Simulation summary

r²SCAN gives an O vacancy with added S near the interface of orthorhombic Hf0.5Zr0.5O2(100) on amorphous SiO2 (0.3 Å into the orthorhombic Hf0.5Zr0.5O2 from interface 1) (remark: one site in one model; one charge is only metastable; the same calculation in HSE06 missed its lab check) a CTL (0/-1) relative to the o-Hf0.5Zr0.5O2 VBM of 4.56 eV.